Computed values

With Boltzmann transport at a constant relaxation time (r2SCAN's bands fitted to HSE06's, with spin-orbit coupling), we obtain for monoclinic Cs2Ti4O9 [C2/m, #12] a conductivity mass with 10²¹ holes per cm³ at 600 K of 15.03 mₑ, a Seebeck coefficient with 10²¹ holes per cm³ at 600 K from the bands alone of 169 μV/K, a ratio of the best axis's peak power factor with electrons at 600 K to the worst axis's at that doping of 396.9, a ratio of the best axis's peak power factor with holes at 600 K to the worst axis's at that doping of 22.6, a complexity factor with 10²¹ electrons per cm³ at 600 K of 0.1 and a complexity factor with 10²¹ holes per cm³ at 600 K of 0.1.

Calculations on CsCu3TiSe4 [P21/m] with Boltzmann transport at a constant relaxation time (r2SCAN's bands fitted to HSE06's, with spin-orbit coupling) yield a conductivity mass with 10²¹ holes per cm³ at 600 K of 1.28 mₑ, a Seebeck coefficient with 10²¹ holes per cm³ at 600 K from the bands alone of 63 μV/K, a ratio of the best axis's peak power factor with electrons at 600 K to the worst axis's at that doping of 5.8, a ratio of the best axis's peak power factor with holes at 600 K to the worst axis's at that doping of 36.9, a complexity factor with 10²¹ electrons per cm³ at 600 K of 0.7 and a complexity factor with 10²¹ holes per cm³ at 600 K of 0.8.